Simulation summary

[optB88-vdW] ZrTe2 (P-3m1, No. 164), nanosheet, layer count 3: WF = 5.12 eV
[r²SCAN] HfSn2Te6, nanosheet: WF = 5.27 eV
[PBE] KEuAu2Al2 (Cm, No. 8), (010) slab, 9.7 Å thick: WF = 3.18 eV
[WC] NbVC (P3m1, No. 156), (11-20) slab, 6.0 Å thick: WF = 2.99 eV